DFT results

compound; space group; case; method; remark; result
ordered MgTe₀.₂₅Se₀.₇₅; R3m; free carriers (electrons); r²SCAN+SOC; -; "thermopower S with 1e+18 carriers/cm³ at room temperature -300 uV/K; thermopower S with 1e+19 carriers/cm³ at room temperature -125 uV/K; thermopower S with 1e+20 carriers/cm³ at room temperature -32 uV/K"
KSH; P2₁/m; -; r2SCAN; -; "lattice vibrational free energy at 50 K 83 meV/atom; lattice vibrational free energy at 100 K 79 meV/atom; lattice vibrational free energy at 200 K 60 meV/atom; lattice vibrational free energy at 298 K 31 meV/atom; lattice vibrational free energy at 600 K -93 meV/atom; lattice vibrational free energy at 1000 K -311 meV/atom"
NaCa₂IO₆; P2₁/c; calculated at 600 K; r2SCAN; -; "lattice thermal conductivity κ_L in the a direction 1.6 W/(m K); phonon thermal conductivity along b 1.7 W/(m K); lattice thermal conductivity along the c axis 1.4 W/(m K)"
SrCuNb2O6F; I-4m2; holes; HSE06+SOC; The holes are so heavy that they may hop rather than move in bands, which the calculation assumes; "thermopower S with 1e+18 carriers/cm³ at 600 K 784 uV/K; thermopower S with 1e+19 carriers/cm³ at 600 K 586 uV/K; thermopower S with 1e+20 carriers/cm³ at 600 K 388 uV/K; thermopower S with 1e+21 carriers/cm³ at 600 K 192 uV/K"